{"formula": "Cr(CO)6 on the bare rhodium (111) surface", "case": "coverage 1.01 per nm², reacted: split into CrC4O4 (on Rh) and 2 × CO (on Rh), 2 Cr-C bonds opened", "xc": "vdW-DF2", "remark": "the same calculation in r2SCAN+rVV10 missed its lab check; other products may be lower", "reactive adsorption energy from the gas (negative if exothermic) [eV]": -2.11}